Simulation summary

Hf$_{2}$NbCr$_{2}$C$_{5}$ (space group R3m, No. 160), neutral Hf$_{Nb}$, 40-atom cell, from the pure elements by SevenNet-0 (machine-learned potential) -> ΔE$_{f}$ -0.89 eV
triclinic Cs2ThH2S4 (space group P-1), (110) facet, film 6.5 angstroms in thickness by r2SCAN+SOC -> E$_{vac}$ − E$_{VBM}$ 4.80 eV
cubic CeRu4P12 (space group Im-3), neutral P vacancy defect, cell size N_atoms = 34 by TASK -> M$_{tot}$ per cell 1.056 μB, maximum spin magnetic moment on a single atom 0.646 μB
YNi2CuGa4 (space group R-3m), (11-20) surface, 8.1 Å film by r2SCAN+rVV10 -> surface energy 1.49 J/m²